Crystal & Case & Functional & Remark & Result \\
\hline
t-Hf$_{0.5}$Zr$_{0.5}$O$_{2}$:Mn (P42/nmc) with 9.38% Mn on the cation sublattice and 4.69% charge-compensating V_O on the O sublattice & stress-free, one quasi-random Zr15Hf14Mn3O61 cell & r2SCAN+rVV10 & this method missed its lab check; the tetragonal cell is distorted, and is tetragonal only on average; linear only in small fields & direction-averaged clamped-strain static permittivity 31.2; lowest principal static κ at fixed strain 27.5; middle principal static relative permittivity at fixed strain 30.7; highest principal static relative permittivity at constant strain 35.5 \\
anatase TiO2 with 4 interstitial H and 1 Ti vacancy in 8 formula units & lowest arrangement found, stress-free, space group P1, the ideal anatase cell's axes a ≤ b, single domain at 0 K and fixed strain & LDA & the same calculation in r2SCAN+rVV10 missed its lab check & directionally averaged static relative permittivity ε$_{r}$ 33.1; a-axis static dielectric constant 41.5; total (electronic + ionic) dielectric constant along b 38.8; static dielectric constant along c 19.1 \\
m-HfO$_{2}$ (space group P21/c) with substitutional La at 6.25% of cation sites and F at 3.12% of anion sites & stress-free, one quasi-random Hf30La2O62F2 cell & r2SCAN+rVV10 & - & direction-averaged clamped-strain static permittivity 18.1; lowest principal static κ at fixed strain 15.1; middle principal static relative permittivity at fixed strain 18.6; highest principal static relative permittivity at constant strain 20.5 \\
tetragonal (P42/nmc) Hf$_{0.5}$Zr$_{0.5}$O$_{2}$ co-doped with 12.5 at.% Ga and 12.5 at.% Ta (cation basis) & stress-free, one quasi-random Hf12Zr12Ga4Ta4O64 cell & PBEsol & the same calculation in r2SCAN+rVV10 missed its lab check; the tetragonal cell is distorted, and is tetragonal only on average; the cell is held, and may deform if free; linear only in small fields & direction-averaged clamped-strain static permittivity 44.2; lowest principal static κ at fixed strain 18.9; middle principal static relative permittivity at fixed strain 41.7; highest principal static relative permittivity at constant strain 72.0 \\
P42/nmc tetragonal ZrO$_{2}$ containing 6.25% germanium on the metal sites & clamped to the polar phase's (001) plane at +1% biaxial strain, in its own lowest orientation, one quasi-random Zr30Ge2O64 cell & r2SCAN+rVV10 & this method missed its lab check; the tetragonal cell is distorted, and is tetragonal only on average & direction-averaged clamped-strain static permittivity 34.0; clamped static out-of-plane κ for a fourfold axis lying in the film plane 40.4; lowest principal static κ at fixed strain 18.7; middle principal static relative permittivity at fixed strain 36.6; highest principal static relative permittivity at constant strain 46.6 \\
polar orthorhombic (Pca21) Hf0.25Zr0.75O2 with Sr on 3.12% of the cation sites and compensating vacancies on 1.56% of the O sites & stress-free, one quasi-random Zr24Hf7SrO63 cell & r2SCAN+rVV10 & - & direction-averaged clamped-strain static permittivity 24.2; static k value along the long a-axis at fixed strain 21.0; ε$_{b}$ at fixed strain (static) 25.4; static dielectric tensor component ε$_{33}$ at fixed strain, with 3 along the polar axis c 26.3 \\
t-ZrO$_{2}$ (space group P42/nmc) co-doped with 3.12% Gd and 3.12% Ga on cation sites plus 1.56% compensating V_O per O site & stress-free, one quasi-random Zr30GdGaO63 cell & HSE06 & the same calculation in r2SCAN+rVV10 missed its lab check & direction-averaged clamped-strain static permittivity 45.6; lowest principal static κ at fixed strain 19.8; middle principal static relative permittivity at fixed strain 56.1; highest principal static relative permittivity at constant strain 60.9 \\
rutile TiO$_{2}$ with 1 Ti replaced by Zr in a supercell of 8 formula units & (101) film clamped to the lattice of MoO2, space group P1, the ideal rutile cell's axes, single domain at 0 K and fixed strain & LDA & the same calculation in r2SCAN+rVV10 missed its lab check; for one orientation of the dopants; the cell is polar, so this may be a frozen ferroelectric's response; undoped rutile TiO2 comes out much too soft & directionally averaged static relative permittivity ε$_{r}$ 168; through-thickness static relative permittivity 139; a-axis static dielectric constant 141; total (electronic + ionic) dielectric constant along b 173; static dielectric constant along c 191 \\
Mg-doped m-HfO$_{2}$ (P21/c), 3.12 cat% Mg, with 1.56% compensating O vacancies & clamped to the polar phase's (001) plane at -3% biaxial strain, in its own lowest orientation, one quasi-random Hf31MgO63 cell & r²SCAN & not checked against measurements & direction-averaged clamped-strain static permittivity 16.3; static relative permittivity perpendicular to the film plane, strain held fixed, long axis along the normal and twofold axis lying in the plane 14.4; direction-averaged optical permittivity 4.53; lowest principal static κ at fixed strain 13.9; middle principal static relative permittivity at fixed strain 17.1; highest principal static relative permittivity at constant strain 18.0 \\
tetragonal (P42/nmc) ZrO2 with Ca on 6.25% of the cation sites and W on 6.25% of the cation sites & stress-free, one quasi-random Zr28Ca2W2O64 cell & PBEsol & the same calculation in r2SCAN+rVV10 missed its lab check & direction-averaged clamped-strain static permittivity 44.8; lowest principal static κ at fixed strain 24.3; middle principal static relative permittivity at fixed strain 50.3; highest principal static relative permittivity at constant strain 59.9 \\
t-HfO$_{2}$:Ni (P42/nmc) with 9.38% Ni on the cation sublattice and 4.69% charge-compensating V_O on the O sublattice & stress-free, one quasi-random Hf29Ni3O61 cell & r2SCAN+rVV10 & this method missed its lab check; the tetragonal cell is distorted, and is tetragonal only on average & direction-averaged clamped-strain static permittivity 21.8; lowest principal static κ at fixed strain 20.6; middle principal static relative permittivity at fixed strain 22.1; highest principal static relative permittivity at constant strain 22.6 \\
P21/c monoclinic phase of Hf$_{0.5}$Zr$_{0.5}$O$_{2}$ with Ge dopants occupying 6.25% of cation sites & clamped to the polar phase's (001) plane at +2% biaxial strain, in its own lowest orientation, one quasi-random Hf15Zr15Ge2O64 cell & LDA & not checked against measurements & direction-averaged clamped-strain static permittivity 18.6; clamped out-of-plane static permittivity, with the long and twofold axes both in the film plane 21.0; direction-averaged optical permittivity 5.10; lowest principal static κ at fixed strain 15.8; middle principal static relative permittivity at fixed strain 18.8; highest principal static relative permittivity at constant strain 21.0 \\
polar Pca2₁ phase of Hf$_{0.5}$Zr$_{0.5}$O$_{2}$ with 6.25 cat.% La and compensating vacancies on 1.56% of O sites & (111) film at -3% biaxial strain, one quasi-random Hf15Zr15La2O63 cell & r2SCAN+rVV10 & not checked against measurements & direction-averaged clamped-strain static permittivity 24.3; ε$_{⊥}$ (static, normal to the film plane, fixed strain) 26.3; direction-averaged optical permittivity 4.86; static k value along the long a-axis at fixed strain 20.3; ε$_{b}$ at fixed strain (static) 23.7; static dielectric tensor component ε$_{33}$ at fixed strain, with 3 along the polar axis c 28.8 \\
Ba-doped m-Hf$_{0.5}$Zr$_{0.5}$O$_{2}$ (P21/c), 6.25 cat% Ba, with 3.12% compensating O vacancies & clamped to the polar phase's (111) plane at -2% biaxial strain, in its own lowest orientation, one quasi-random Hf15Zr15Ba2O62 cell & r2SCAN+rVV10 & not checked against measurements & direction-averaged clamped-strain static permittivity 19.9; out-of-plane static dielectric constant at constant strain, long axis about 55° and twofold axis about 55° off the film normal, the normal lying in its acute angle 19.7; direction-averaged optical permittivity 4.73; lowest principal static κ at fixed strain 15.8; middle principal static relative permittivity at fixed strain 20.7; highest principal static relative permittivity at constant strain 23.4 \\
m-ZrO$_{2}$ (space group P21/c) with substitutional Gd at 12.5% of cation sites and F at 6.25% of anion sites & stress-free, one quasi-random Zr28Gd4O60F4 cell & r2SCAN+rVV10 & - & direction-averaged clamped-strain static permittivity 18.9; lowest principal static κ at fixed strain 16.0; middle principal static relative permittivity at fixed strain 20.0; highest principal static relative permittivity at constant strain 20.8 \\
polar o-ZrO$_{2}$ with 6.25% of the cations replaced by Si & stress-free, one quasi-random Zr30Si2O64 cell & r2SCAN+rVV10 & - & direction-averaged clamped-strain static permittivity 26.8; static k value along the long a-axis at fixed strain 19.7; ε$_{b}$ at fixed strain (static) 29.1; static dielectric tensor component ε$_{33}$ at fixed strain, with 3 along the polar axis c 31.6 \\
polar Pca2₁ phase of HfO$_{2}$ with 3.12 cat.% Ba and compensating vacancies on 1.56% of O sites & (111) film at +1% biaxial strain, one quasi-random Hf31BaO63 cell & LDA & not checked against measurements & direction-averaged clamped-strain static permittivity 22.2; ε$_{⊥}$ (static, normal to the film plane, fixed strain) 21.5; direction-averaged optical permittivity 5.13; static k value along the long a-axis at fixed strain 20.0; ε$_{b}$ at fixed strain (static) 23.8; static dielectric tensor component ε$_{33}$ at fixed strain, with 3 along the polar axis c 22.6 \\
anatase TiO2 & (001) film strained 50% of the way to the lattice of SrRuO3, space group I41/amd, the ideal anatase cell's axes a ≤ b, single domain at 0 K and fixed strain & LDA & the same calculation in r2SCAN+rVV10 missed its lab check & directionally averaged static relative permittivity ε$_{r}$ 62.7; through-thickness static relative permittivity 26.7; a-axis static dielectric constant 80.7; total (electronic + ionic) dielectric constant along b 80.7; static dielectric constant along c 26.7 \\
Hf$_{0.5}$Zr$_{0.5}$O$_{2}$:(Ca,W) in the polar Pca2₁ phase, on 6.25% and 6.25% of cation sites respectively & stress-free, one quasi-random Hf14Zr14Ca2W2O64 cell & r²SCAN & - & direction-averaged clamped-strain static permittivity 25.4; static k value along the long a-axis at fixed strain 21.6; ε$_{b}$ at fixed strain (static) 27.9; static dielectric tensor component ε$_{33}$ at fixed strain, with 3 along the polar axis c 26.8 \\
polar Pca2₁ phase of ZrO$_{2}$ with 3.12 cat.% Be and compensating vacancies on 1.56% of O sites & stress-free, one quasi-random Zr31BeO63 cell & PBEsol & - & direction-averaged clamped-strain static permittivity 29.8; static k value along the long a-axis at fixed strain 23.6; ε$_{b}$ at fixed strain (static) 29.9; static dielectric tensor component ε$_{33}$ at fixed strain, with 3 along the polar axis c 35.8 \\
TiO$_{2}$:La (rutile, 2 La_Ti + 1 V_O in 8 f.u.) & lowest arrangement found, (101) film clamped to the lattice of SnO2, space group P1, the ideal rutile cell's axes, single domain at 0 K and fixed strain & LDA & the same calculation in r2SCAN+rVV10 missed its lab check; the rutile cell is probably only metastable; the rutile cell is partly reconstructed; for one orientation of the dopants; undoped rutile TiO2 comes out much too soft & directionally averaged static relative permittivity ε$_{r}$ 22.0; through-thickness static relative permittivity 26.9; a-axis static dielectric constant 21.3; total (electronic + ionic) dielectric constant along b 20.0; static dielectric constant along c 24.6 \\
tetragonal (P42/nmc) HfO2 with Nd on 6.25% of the cation sites and compensating vacancies on 1.56% of the O sites & stress-free, one quasi-random Hf30Nd2O63 cell & PBEsol & the same calculation in r2SCAN+rVV10 missed its lab check; the tetragonal cell is distorted, and is tetragonal only on average & direction-averaged clamped-strain static permittivity 40.5; lowest principal static κ at fixed strain 25.0; middle principal static relative permittivity at fixed strain 34.1; highest principal static relative permittivity at constant strain 62.3 \\
Be-doped m-HfO$_{2}$ (P21/c), 3.12 cat% Be, with 1.56% compensating O vacancies & clamped to the polar phase's (111) plane at +2% biaxial strain, in its own lowest orientation, one quasi-random Hf31BeO63 cell & r²SCAN & not checked against measurements & direction-averaged clamped-strain static permittivity 18.8; out-of-plane static dielectric constant (constant strain, long axis ~55° and twofold axis ~55° from the film normal, normal inside the obtuse angle) 19.0; direction-averaged optical permittivity 4.61; lowest principal static κ at fixed strain 16.7; middle principal static relative permittivity at fixed strain 19.3; highest principal static relative permittivity at constant strain 20.5 \\
tetragonal (P42/nmc) HfO2 with Sr on 6.25% of the cation sites and compensating vacancies on 3.12% of the O sites & clamped to the polar phase's (001) plane at 0% biaxial strain, in its own lowest orientation, one quasi-random Hf30Sr2O62 cell & PBEsol & the same calculation in r2SCAN+rVV10 missed its lab check; the tetragonal cell is distorted, and is tetragonal only on average & direction-averaged clamped-strain static permittivity 28.4; clamped static out-of-plane κ for a fourfold axis lying in the film plane 30.1; lowest principal static κ at fixed strain 24.6; middle principal static relative permittivity at fixed strain 29.5; highest principal static relative permittivity at constant strain 31.1 \\